{"formula": "reaction Ru(C6H6)(chd)* + O* → Ru(cyclo[CCHCHCHCHCH])(chd)* + OH* on Ru(0001) precovered with 5.0 O per nm²", "case": "1.59 nm² cell, chd: 1,3-cyclohexadiene", "xc": "r2SCAN+rVV10//rev-vdW-DF2", "remark": "the same calculation in rev-vdW-DF2 missed its lab check on clean surfaces' barriers; the barrier may be too high, as the path starts above the reactants' lowest state; a lower path, on which other bonds change too, may exist", "Ea relative to separately adsorbed reactants [eV]": 1.88}
{"formula": "the reaction Al(CH3)3Cl* + MoCl4* → Al(CH3)2Cl* + Mo(CH3)Cl4* on Mo(110)", "xc": "optB88-vdW//rev-vdW-DF2", "remark": "the same calculation in rev-vdW-DF2 missed its lab check; a pose with a barely broken bond is lower; only an estimate, as no saddle converged; a reactant or product has no intact minimum; the top lies below the separated reactants or products", "Ea relative to separately adsorbed reactants [eV]": -0.30}